Compound & Symmetry & System & Functional & Result \\
\hline
Ga1 O3 Y1 & R-3 & R-3 ordering, 43% unlike pairs & r2SCAN & average electron effective mass 0.39 mₑ \\
Mg2 S6 Sn1 Zr1 & R3 & - & PET-OMat-S (machine-learned potential) & V/N 22 Å³/atom \\